DFT results

crystal; symmetry; case; functional; remark; result
triclinic AlAsHgSeTe3; #1; -; rev-vdW-DF2; -; "shear modulus (Hill average) 10.55 GPa; Young's modulus (Hill average) 27.96 GPa; Poisson's ratio (Hill average) 0.326; longitudinal speed of sound in a polycrystal 2.678 km/s; transverse speed of sound in a polycrystal 1.362 km/s"
HfMo3S5Te3; P3m1; -; HSE06+D3(BJ); -; formation energy -0.83 eV/atom
Ti6TeSe3; Amm2; -; r²SCAN+rVV10; -; lowest optical phonon at the zone centre (negative if imaginary) 77.63 cm⁻¹
trigonal Ba2CdO3; #164; -; DD-RSH-CAM; -; calculated band gap 3.97 eV
Ga3BP4; R3m; +2% uniaxial strain along [0001], other dimensions held; HSE06; -; calculated smallest direct gap 1.616 eV
YBO2S; Cmc21; -; r2SCAN; -; electron effective mass 2.30 m_e
hexagonal AlInPt2Zn4; #187; -; r2SCAN; -; "density 9.971 g/cm³; mean distance to the nearest neighbour 2.559 Å; lattice constant a 4.381 Å; lattice constant c 7.950 Å; mean distance from the Zn site to its 11 nearest neighbours 2.825 Å"
tetragonal As2LaNiTi; #119; -; LDA; -; density of states within about 0.2 eV of the Fermi level 0.972 states/eV per atom
tetragonal MgTi2Zr; #99; -; r2SCAN; doubtful; mean Fermi velocity 1.986 10⁵ m/s
cubic AuMoTa2; #225; -; HSE06; -; "density of states within about 0.2 eV of the Fermi level 0.522 states/eV per atom; mean Fermi velocity 4.995 10⁵ m/s; shear modulus (Hill average) 45.71 GPa; Young's modulus (Hill average) 128.6 GPa; elastic constant C11 245.7 GPa; elastic constant C12 221.2 GPa"
orthorhombic Nb3Ni2Ta; #42; -; SevenNet-l3i5 (machine-learned potential); -; formation energy -0.21 eV/atom
orthorhombic InN4ScY2; #65; -; LDA; -; calculated band gap 0.76 eV
hexagonal OSZr2; #194; -; PBEsol; -; volume 14.2 Å³/atom
monoclinic Ba4BrI4P; #12; +1.6% (100) biaxial strain; r2SCAN; -; "energy relative to the unstrained cell 2.756 meV/atom; mean in-plane stress, positive in tension 0.569 GPa"
tetragonal ditantalum silicide (Ta2Si); #140; -2.4% (110) biaxial strain; PET-OMAD-S (machine-learned potential); -; "energy relative to the unstrained cell 21.86 meV/atom; mean in-plane stress, positive in tension -9.708 GPa"
Cu2CdGeSeTe3; Cm; +1.5% biaxial strain in the (001) plane; PBEsol; -; lowest optical phonon at the zone centre (negative if imaginary) 41.75 cm⁻¹